PdPt5Ag2 [Immm] | r2SCAN+D3(BJ)-ATM | volume 15.5 Å³ per atom